DFT results

a-In–Ga–Zn–O with cation ratio In:Ga:Zn = 5:1:3, Zn atom (with a share of the trapped electrons; neighbours O at 1.98, 2.00 and 2.04 Å; nearest metal In at 2.58 Å; 2.99 Å from the defect) at interstitial H (charge -1; as a hydroxyl; nearest metals In at 2.5 Å, In at 2.6 Å, In at 2.6 Å, Ga at 2.7 Å and Zn at 3.0 Å)
functional: r2SCAN meta-GGA
remark: such values missed their lab check; a learned potential made the glass; it may ionize in a larger cell; metals trap two of the electrons, and in HSE06 such forms are almost never as stable as charge +1; the sign means little, as η is near 1
quadrupole coupling C_Q of ⁶⁷Zn: 11.0 MHz
field-gradient asymmetry η: 0.87

amorphous In-Ga-Zn oxide (In:Ga:Zn = 1:3:2), O atom (neighbours Ga at 1.93 Å (which has 3 O), Ga at 1.97 Å (4 O), Zn at 2.10 Å (5 O), In at 2.27 Å (5 O); 2.87 Å from the defect) at an O vacancy (charge 0; the missing O was bonded to 2 Ga and 1 Zn; nearest metals Ga at 1.5 Å, Ga at 1.5 Å, Zn at 2.0 Å, Ga at 2.9 Å and Zn at 3.5 Å), 1 eV broadening, energy scale calibrated to ZnO's measured peak
functional: r²SCAN with a full core hole
remark: such values missed their lab check; a learned potential made the glass
onset of the O K-edge absorption (where the cross-section reaches 0.25 Mb): 532.12 eV
centroid of the O K-edge absorption (over 528 to 548 eV): 538.33 eV
peak energy of the O K-edge absorption (1st of 3 peaks): 534.9 eV
peak energy of the O K-edge absorption (2nd of 3 peaks): 536.6 eV
peak energy of the O K-edge absorption (3rd of 3 peaks): 538.7 eV

gas-phase dissociative electron attachment e⁻ + InMe(NMe3) → In(NMe3)⁻ (as loosely held pieces) + CH3
functional: r²SCAN-D4//ωB97X-D3(BJ)
remark: not checked against measurements; another form is lower in this method
thermochemical threshold energy at 0 K: 1.92 eV

Rh(acac)(CO)<sub>2</sub>* → Rh(acac)(CO)* + CO* on Rh(111) with 15.9 Zn per nm² preadsorbed, 1.57 nm² cell, acac: acetylacetonate
functional: rev-vdW-DF2
remark: this method missed its lab check on clean surfaces' barriers; it binds differently on the clean surface
energy of the transition state less that on the clean surface, both relative to the gas: 2.92 eV

zinc-blende CdTe (space group F-43m), Pb on Cd's site
functional: DD-RSH-CAM
distance from the Pb atom to its nearest neighbour, Te (charge +2): 2.87 Å
displacement of the Pb atom from the lattice site (charge +2): 0.05 Å
distance from the Pb atom to its nearest neighbour, Te (charge +1): 2.97 Å
displacement of the Pb atom from the lattice site (charge +1): 0.01 Å

hydroxylated α-Al<sub>2</sub>O<sub>3</sub>(0001) with a bridging OH density of 15.3 nm⁻², band of the skeletal bend at C bonded to three C and Ru (the higher in wavenumber of 2 such; one mode per cell) at the reacting site after the step Ru(dmbd)(CO)3 → Ru(dmbd)(CO)2* + CO (dmbd = 2,3-dimethylbutadiene), cell area 1.4 nm²
functional: r²SCAN+rVV10
remark: not checked against measurements; the product may have lower forms
infrared intensity (per cell, field normal to the surface): 0.1 km/mol

c-BN, C<sub>N</sub>-C<sub>N</sub> complex, ground-state configuration in each charge state
functional: HSE06 hybrid DFT
remark: not checked against measurements
relaxation volume (charge +1, Fermi level at the valence band top): 4.5 Å³
relaxation volume (charge +1, Fermi level at the conduction band bottom): 5.1 Å³
slope of the formation energy with tensile biaxial strain in the (001) plane (charge +1, Fermi level at the valence band top, minimum over orientations): -221 meV/%
slope of the formation energy with tensile biaxial strain in the (001) plane (charge +1, Fermi level at the valence band top, maximum over orientations): -94 meV/%
slope of the formation energy with tensile strain under uniaxial stress along [110] (charge +1, Fermi level at the valence band top, minimum over orientations): -129 meV/%
slope of the formation energy with tensile strain under uniaxial stress along [110] (charge +1, Fermi level at the valence band top, maximum over orientations): 34 meV/%

a free-standing (100) film of 6 cation layers cut from polar orthorhombic (Pca21) Hf0.5Zr0.5O2, polar axis c, Hf and Zr in alternate planes, 1×2 cell, bare, doped with 1 Y for Hf and 1 interstitial H per 51 Å² cell, dopants in the middle layers
functional: r²SCAN+rVV10
remark: not checked against measurements; the doped film is only metastable; the k-mesh can miss a band edge
ionisation energy (face with the higher vacuum level before doping): 7.52 eV
ionisation energy (face with the lower vacuum level before doping): 7.65 eV
electron affinity (face with the higher vacuum level before doping): 3.36 eV
electron affinity (face with the lower vacuum level before doping): 3.49 eV
computed band gap (counting any surface states): 4.16 eV

V_O + S near the interface of a-HfO<sub>2</sub> on a-InGaZnO<sub>4</sub>, 0.8 angstroms inside the InGaZnO<sub>4</sub> (amorphous) from interface 1
functional: TASK
remark: one site in one model; a metastable level in HSE06; the glass itself may hold the carrier; the passivant doesn't stay bonded at the defect; includes a wider rearrangement of the stack; an unsure charge correction; the same calculation in HSE06 missed its lab check
transition level above valence band of amorphous InGaZnO4 (+5/+4): 0.88 eV

slab model of the orthorhombic Pca21 HfO<sub>2</sub> (111) surface (free-standing, 5 cation layers), polar axis along c, 2 O per surface replaced by 2 F each, per 45 Å² cell
functional: r²SCAN+rVV10
remark: not checked against measurements; includes the effect of the field from its faces' net charge
excess stress per face along the cell's 7.11 Å edge (positive if tensile): -0.28 N/m
excess stress per face perpendicular to the cell's 7.11 Å edge (positive if tensile): 0.82 N/m
magnitude of the shear excess stress per face along the cell's 7.11 Å edge: 0.59 N/m

(100)-oriented Si<sub>0.5</sub>Ge<sub>0.5</sub> with a 2×1 surface whose dimer atoms each carry one H, etch step (*Ge)(*Si)(*SiH)GeH + HF(g) → (*Ge)(*Si)GeHF + *SiH2 (HF breaking the Ge-Si dimer bond), Ge centre, starting bond lengths Ge–H 1.54 Å, Ge–Si 2.40 Å, Ge–Si 2.46 Å, Ge–Ge 2.44 Å, 2.46 Å bond cleaved, surface area per cell 1.22 nm²
functional: HSE06-D3(BJ)//r²SCAN+rVV10 with a ωB97M-V cluster correction
remark: r2SCAN+rVV10 missed its lab check on barriers; one random arrangement of the alloy
activation barrier (from the adsorbed state): 1.72 eV
transition-state energy (relative to the separated reactants): 1.52 eV
reverse barrier: 2.00 eV
overall barrier (largest rise from any state to a later one): 1.72 eV

hydroxylated α-cristobalite SiO<sub>2</sub>(101) with 4.9 single silanols per nm², reaction O-Co(EtCp)* + H2O → O-Co(OH)* + EtCpH (co-reactant's ligand exchange; following O-H* + Co(EtCp)2 → O-Co(EtCp)* + EtCpH; the grafted Co is bonded to one O and one OH of the surface), 1.63 nm² surface cell
functional: transition-state theory on RPBE//r²SCAN+rVV10
remark: r2SCAN+rVV10 missed its lab check on barriers; a spin crossing wasn't calculated; its electronic state is in doubt
log10 of the rate constant of crossing the barrier in s⁻¹ (from the adsorbed state, 100 °C): -0.4
log10 of the rate constant of crossing the barrier in s⁻¹ (from the adsorbed state, 200 °C): 2.5
log10 of the rate constant of crossing the barrier in s⁻¹ (from the adsorbed state, 300 °C): 4.4
log10 of the rate constant of crossing the barrier in s⁻¹ (from the adsorbed state, 400 °C): 5.8